At the r²SCAN level, Pt<sub>5</sub>Rh (space group Cmmm, #65) (in the unit cell of RhRu<sub>5</sub>) shows an incompressibility of 457 GPa.
At the r²SCAN level, Co<sub>2</sub>InLu (space group Pmma, #51) shows a V/N of 17.4 Å³/atom.
According to GW (G0W0 from HSE06), Hf<sub>2</sub>Se<sub>6</sub>Zr (space group R-3, #148) has a calculated minimum vertical band gap of 2.135 eV.
According to HSE, Hg<sub>4</sub>PbSeTe<sub>4</sub> (space group Imm2, #44) has a V/N of 36.4 Å³/atom.
At the BEEF-vdW level, Cu<sub>3</sub>La<sub>4</sub>Rh (space group Pmm2, #25) shows a V/N of 25.6 Å³/atom.
According to PET-OMAD-S (machine-learned potential), BaCuLuS<sub>2</sub>Te (space group Cmcm, #63) (remark: without LO-TO splitting) has a highest phonon wavenumber at q = 0 (without LO–TO splitting) of 265 cm^-1.
At the PET-OMat-S+D3(BJ) (machine-learned potential) level, CTe<sub>2</sub> (space group Pbcn, #60) (at a pressure of 1 GPa) shows a V/N of 27.5 Å³/atom.
According to HSE12, Ag<sub>2</sub>GeSe<sub>2</sub>Te<sub>2</sub>Zn (space group C2, #5) has a calculated E<sub>g</sub> of 0.86 eV.
According to MACE-MPA-0 (machine-learned potential), La3CuN3 (space group P4/mmm) has a G<sub>H</sub> of 49.37 GPa, a Young's modulus (Voigt–Reuss–Hill average) of 127.5 GPa, an elastic stiffness c11 of 170.8 GPa, an elastic stiffness c12 of 63.34 GPa, an elastic stiffness c13 of 62.69 GPa and an elastic stiffness c33 of 202.6 GPa.
At the r²SCAN level, Au<sub>5</sub>Ta (space group P-62m, #189) shows a DOS within ~0.2 eV of E<sub>F</sub> of 0.351 states/eV per atom.
At the GGA-PBEsol level, AuNi<sub>4</sub>Tb (space group F-43m, #216) shows a V/N of 13.4 Å³/atom.
At the HSEsol level, Nb<sub>2</sub>PtV (space group P4<sub>2</sub>/mmc, #131) (ferromagnetic) (remark: doubtful) shows a V/N of 15.8 Å³/atom.
At the GGA-PBEsol level, MnFe2Si3 (space group Cmmm) shows a V/N of 12.9 Å³/atom.
According to r²SCAN, CaCs<sub>2</sub>Mn<sub>2</sub>Te<sub>4</sub> (space group C2/m, #12) has a V/N of 37.3 Å³/atom.
According to WC, tetragonal AgGaS<sub>2</sub> has a strong-absorption edge at α = 10 × 10⁴ cm⁻¹ of 2.454 eV, a power reflection coefficient at 589 nm of 26.06 %, a refractive index at 589 nm of 3.058, a k (589 nm) of 0.276, a refractive index at 193 nm of 2.370 and a k (193 nm) of 1.930. In the lab, it shows a refractive index of 2.32 (chalcopyrite).
According to HSE, CuGa<sub>2</sub>PS<sub>2</sub> (space group I-4m2, #119) (+4.5% [001] uniaxial strain) has an a-axis length of 3.738 Å, a unit-cell edge length c of 16.99 Å, a density ρ of 4.170 g/cc, a ⟨d<sub>NN</sub>⟩ of 2.337 Å, a shortest S nearest-neighbour distance of 2.329 Å and a largest S–ligand distance in the first coordination shell of 2.355 Å.